DFT results

crystal  space group  system  functional  remark  result
hexagonal ZrWN$_{2}$  P$\bar{6}$  (0001) biaxial strain, ε = -3%  DFT (PBE)  -  density of states N(E) averaged over approximately E$_{F}$ ± 0.4 eV 0.161 states/eV per atom; strain-induced change in total energy 40.81 meV/atom; average in-plane normal stress (+ tensile, − compressive) -18.58 GPa
orthorhombic AlB$_{2}$N$_{3}$  Cmc2$_{1}$  (010) biaxial strain, ε = +1.6%  DFT (PBE)  -  computed energy gap 4.55 eV
rhombohedral HfVCSi  R3m  -  DFT (PBE)  doubtful: it includes the strain energy of another functional's geometry  E$_{form}$ -0.54 eV per atom
D019 Ti3Ga  P63/mmc  -0.75% uniaxial strain along [11-20]  r2SCAN meta-GGA  without LO-TO splitting  maximum zone-center phonon frequency (no LO-TO splitting) 298 cm⁻¹